DFT results

glassy 70Al2O3·24Nb2O5·6La2O3
functional: r2SCAN with HSE06's shift
remark: a learned potential made the glass
calculated Tauc gap: 4.48 eV
refractive index at 633 nm: 1.849

amorphous Si45Al32P23 oxide
functional: r2SCAN+rVV10
remark: a learned potential made the glass
density: 2.429 g/cm³
Young's modulus: 71.7 GPa
mean coordination of the cations: 4.04
mean bond length: 1.644 Å
formation energy: -2.88 eV/atom